DFT results

B2GP-PLYP-D3(BJ)//ωB97X-D3(BJ) gives gaseous Mo(NtBu)Me⁺ (triplet, cation of: (tert-butylimido)(methyl)molybdenum) (remark: the singlet is spin-contaminated, so the true gap is probably about twice this; spin-contaminated) an electronic energy of the singlet state with respect to the triplet state of 0.07 eV.

PBE0-D3(BJ)//ωB97X-D3(BJ) gives gaseous Sn(OMe)⁻ (triplet, anion of: methoxotin) (remark: the singlet is spin-contaminated, so the true gap is probably about twice this) an electronic energy of the singlet state with respect to the triplet state of 0.21 eV.

r2SCAN-D4//ωB97X-D3(BJ) predicts that gaseous Nb(O)H (name: hydridooxoniobium) (remark: the singlet is spin-contaminated, so the true gap is probably about twice this) has an electronic energy of the singlet state with respect to the triplet state of 0.22 eV.

B2GP-PLYP-D3(BJ)//ωB97X-D3(BJ) predicts that gaseous MoCl2(NH2)⁺ (triplet, cation of: amidodichloromolybdenum) (remark: the singlet is spin-contaminated, so the true gap is probably about twice this) has an electronic energy of the singlet state with respect to the triplet state of 0.25 eV.

r2SCAN-D4//ωB97X-D3(BJ) predicts that gaseous MoCl4(OMe)⁻ (triplet, anion of: tetrachloro(methoxo)molybdenum) (remark: the singlet is spin-contaminated, so the true gap is probably about twice this) has an electronic energy of the singlet state with respect to the triplet state of 0.39 eV.

PBE0-D3(BJ)//ωB97X-D3(BJ) predicts that gaseous MoO(acac)⁺ (triplet, cation of: (acetylacetonato)oxomolybdenum) (remark: the singlet is spin-contaminated, so the true gap may differ much) has an electronic energy of the singlet state with respect to the triplet state of 0.30 eV.

B2GP-PLYP-D3(BJ)//ωB97X-D3(BJ) gives gaseous TaF(NH2)⁺ (triplet, cation of: amidofluorotantalum) (remark: the singlet is spin-contaminated, so the true gap is probably about twice this; a ground state's spin is unsure) an electronic energy of the singlet state with respect to the triplet state of 0.13 eV.

ωB97M-V//ωB97X-D3(BJ) gives gaseous TiBr⁺ (triplet, cation of: titanium monobromide) (remark: the singlet is spin-contaminated, so the true gap is probably about twice this) an electronic energy of the singlet state with respect to the triplet state of 0.41 eV.

ωB97M-V//ωB97X-D3(BJ) predicts that gaseous TiH2Cl⁺ (triplet, rearranged, cation of: chlorodihydridotitanium) (remark: the singlet is spin-contaminated, so the true gap is probably about twice this) has an electronic energy of the singlet state with respect to the triplet state of 0.40 eV.

PBE0-D3(BJ)//ωB97X-D3(BJ) predicts that gaseous Mo(NtBu)Me⁻ (triplet, anion of: (tert-butylimido)(methyl)molybdenum) (remark: the singlet is spin-contaminated, so the true gap is probably about twice this) has an electronic energy of the singlet state with respect to the triplet state of 0.30 eV.

ωB97M-V//ωB97X-D3(BJ) gives gaseous Ta(NEt2)2⁻ (triplet, anion of: bis(diethylamido)tantalum) (remark: the singlet is spin-contaminated, so the true gap is probably about twice this; a ground state's spin is unsure) an electronic energy of the singlet state with respect to the triplet state of 0.33 eV.

PBE0-D3(BJ)//ωB97X-D3(BJ) predicts that gaseous IrMeF2 (name: difluoro(methyl)iridium) (remark: the singlet is spin-contaminated, so the true gap is probably about twice this) has an electronic energy of the singlet state with respect to the triplet state of 0.35 eV.

r2SCAN-D4//ωB97X-D3(BJ) gives gaseous W(NtBu) (name: (tert-butylimido)tungsten) (remark: the singlet is spin-contaminated, so the true gap is probably about twice this) an electronic energy of the singlet state with respect to the triplet state of 0.00 eV.

ωB97M-V//ωB97X-D3(BJ) predicts that gaseous Ni(O2CH)⁻ (triplet, anion of: (formato)nickel) (remark: the singlet is spin-contaminated, so the true gap is probably about twice this; a ground state's spin is unsure) has an electronic energy of the singlet state with respect to the triplet state of 0.05 eV.

r2SCAN-D4//ωB97X-D3(BJ) predicts that gaseous MoH5⁻ (triplet, anion of: molybdenum pentahydride) (remark: the singlet is spin-contaminated, so the true gap is probably about twice this) has an electronic energy of the singlet state with respect to the triplet state of 0.32 eV.

PBE0-D3(BJ)//ωB97X-D3(BJ) gives gaseous WOCl2 (name: dichlorooxotungsten) (remark: the singlet is spin-contaminated, so the true gap may differ much; a ground state's spin is unsure) an electronic energy of the singlet state with respect to the triplet state of 0.13 eV.

B2GP-PLYP-D3(BJ)//ωB97X-D3(BJ) gives gaseous PbMe⁻ (triplet, anion of: methyllead) (remark: the singlet is spin-contaminated, so the true gap is probably about twice this) an electronic energy of the singlet state with respect to the triplet state of 0.21 eV.

PBE0-D3(BJ)//ωB97X-D3(BJ) gives gaseous TiO(OH)⁻ (triplet, anion of: hydroxooxotitanium) (remark: the singlet is spin-contaminated, so the true gap may differ much; a ground state's spin is unsure) an electronic energy of the singlet state with respect to the triplet state of 0.03 eV.

r2SCAN-D4//ωB97X-D3(BJ) gives gaseous HfI⁻ (triplet, anion of: hafnium monoiodide) (remark: the singlet is spin-contaminated, so the true gap is probably about twice this) an electronic energy of the singlet state with respect to the triplet state of 0.18 eV.

r2SCAN-D4//ωB97X-D3(BJ) gives gaseous ReF4⁺ (triplet, cation of: rhenium tetrafluoride) (remark: the singlet is spin-contaminated, so the true gap is probably about twice this) an electronic energy of the singlet state with respect to the triplet state of 0.37 eV.

B2GP-PLYP-D3(BJ)//ωB97X-D3(BJ) gives gaseous RuF6 (name: ruthenium hexafluoride) (remark: the singlet is spin-contaminated, so the true gap is probably about twice this) an electronic energy of the singlet state with respect to the triplet state of 0.31 eV.

r2SCAN-D4//ωB97X-D3(BJ) gives gaseous SMe⁺ (triplet, cation of: methanethiyl radical) (remark: the singlet is spin-contaminated, so the true gap is probably about twice this) an electronic energy of the singlet state with respect to the triplet state of 0.35 eV.

B2GP-PLYP-D3(BJ)//ωB97X-D3(BJ) predicts that gaseous Ir(CO)⁺ (triplet, cation of: carbonyliridium) (remark: the singlet is spin-contaminated, so the true gap is probably about twice this) has an electronic energy of the singlet state with respect to the triplet state of 0.24 eV.

PBE0-D3(BJ)//ωB97X-D3(BJ) gives gaseous Ge(dmamp)⁻ (triplet, rearranged, anion of: (1-dimethylamino-2-methyl-2-propoxo)germanium) an electronic energy of the singlet state with respect to the triplet state of 0.54 eV.

B2GP-PLYP-D3(BJ)//ωB97X-D3(BJ) gives gaseous TiCp⁻ (triplet, anion of: (cyclopentadienyl)titanium) (remark: the singlet is spin-contaminated, so the true gap is probably about twice this; a ground state's spin is unsure) an electronic energy of the singlet state with respect to the triplet state of 0.46 eV.

ωB97M-V//ωB97X-D3(BJ) gives gaseous TaCl(NMe2)⁺ (triplet, cation of: chloro(dimethylamido)tantalum) (remark: the singlet is spin-contaminated, so the true gap may differ much; a ground state's spin is unsure) an electronic energy of the singlet state with respect to the triplet state of -0.01 eV.

PBE0-D3(BJ)//ωB97X-D3(BJ) gives gaseous ZrEt⁺ (triplet, rearranged, cation of: ethylzirconium) (remark: the singlet is spin-contaminated, so the true gap is probably about twice this) an electronic energy of the singlet state with respect to the triplet state of 0.25 eV.

ωB97M-V//ωB97X-D3(BJ) gives gaseous RuClBr2⁺ (triplet, cation of: dibromochlororuthenium) (remark: the singlet is spin-contaminated, so the true gap is probably about twice this; a ground state's spin is unsure) an electronic energy of the singlet state with respect to the triplet state of 0.33 eV.

ωB97M-V//ωB97X-D3(BJ) predicts that gaseous Fe(CO)3(PH3) (name: tricarbonyl(phosphine)iron) (remark: a ground state's spin is unsure) has an electronic energy of the singlet state with respect to the triplet state of 0.54 eV.

ωB97M-V//ωB97X-D3(BJ) gives gaseous Mo(O2CH)3⁺ (triplet, cation of: tris(formato)molybdenum) (remark: the singlet is spin-contaminated, so the true gap is probably about twice this) an electronic energy of the singlet state with respect to the triplet state of 0.38 eV.

PBE0-D3(BJ)//ωB97X-D3(BJ) gives gaseous MoI5⁺ (triplet, rearranged, cation of: molybdenum pentaiodide) (remark: the singlet is spin-contaminated, so the true gap is probably about twice this; a ground state's spin is unsure) an electronic energy of the singlet state with respect to the triplet state of 0.05 eV.

PBE0-D3(BJ)//ωB97X-D3(BJ) gives gaseous NiCp2 (name: bis(cyclopentadienyl)nickel) (remark: the singlet is spin-contaminated, so the true gap is probably about twice this) an electronic energy of the singlet state with respect to the triplet state of 0.41 eV.